DFT results

[r2SCAN+rVV10] SnOS [P2/m, #10]: crystallographic density Dx = 5.31 g/cm3, decomposition energy (negative if stable) = 72 meV atom⁻¹, atomisation energy per atom = 4.30 eV/atom; vs measured: SnOS (phase not stated): density 5.31 g/cm³ (experimental, not X-ray)
[r2SCAN+U] BeMo2O4 [Ima2]: largest local moment = 1.58 μB, magnetisation μ0M = 0.00 T